Q: What does r²SCAN give for the (010) surface of Nb2NiAs (P21/m) (3.6 Å film)?
A: The mean nearest-neighbor separation is 2.467 Å, the slab thickness d between the centres of the outermost atoms is 2.564 Å and the minimum distance between any two atoms is 2.413 Å.